- added hydrogen atom in amorphous W36Si14N50, averaged over supercells, no ZPE correction: RPBE on rescaled r²SCAN geometries (remark: not checked against measurements; a site's energy may be too low, if the glass itself settled; for H in metallic glasses such barriers are mostly above the measured ones; a learned potential made the glass) E_a,diff 1.64 eV
- added oxygen atom in amorphous Ti42C17N41, averaged over supercells, no ZPE correction: DFT-r2SCAN (remark: not checked against measurements; a most stable site has a host atom moved to another place, and a lower one may have been missed; an unconverged hop may be higher; a cell of the glass isn't fully settled; the settled glass's own saddles weren't calculated, which makes the barrier unsure; for H in metallic glasses such barriers are mostly above the measured ones; a learned potential made the glass) E_a,diff 3.40 eV
- an extra F atom in amorphous Ta4N, mean over cells, without zero-point energy: PBEsol on rescaled r²SCAN geometries (remark: not checked against measurements; a most stable site has a host atom moved to another place, and a lower one may have been missed; for H in metallic glasses such barriers are mostly above the measured ones; a learned potential made the glass) E_a,diff 2.05 eV
- an extra Br atom in amorphous TiSi, in one cell, at the highest saddle of the easiest endless path, with nearby atoms Ti 2.43, Si 2.53, Ti 2.64, Si 2.68, Ti 2.79, Ti 2.80, Ti 2.82 Å away, without zero-point energy: RPBE on rescaled r²SCAN geometries (remark: not checked against measurements; a site's energy may be too low, if the glass itself settled; a most stable site has a host atom moved to another place, and a lower one may have been missed; for H in metallic glasses such barriers are mostly above the measured ones; a learned potential made the glass) E_a,diff 2.76 eV